Simulation summary

marcasite-type FeSe2 in Pnnm by PBEsol+DMFT => maximum long-time d-shell magnetic moment in the paramagnetic phase 0.083 Bohr magnetons, largest instantaneous d-shell magnetic moment 1.504 Bohr magnetons
tetragonal ordered ZnS$_{0.5}$Se$_{0.25}$Te$_{0.25}$ in I$\bar{4}$2m by DFT (PBEsol) => min. optical phonon freq. at Γ (imag. as negative) 72.12 cm⁻¹
tetragonal HgHf$_{2}$Ti in P4/mmm by HSE06 hybrid DFT (remark: without LO-TO splitting) => highest optical phonon frequency at Γ 229 cm⁻¹
tetragonal AlB$_{3}$N$_{4}$ in P$\bar{4}$m2, ε$_{biax}$ = +3.6% in the (001) plane by DFT (PBEsol) => energy difference ΔE with respect to the unstrained lattice 34.80 meV/atom, half-trace of the in-plane stress tensor (compression negative) 21.31 GPa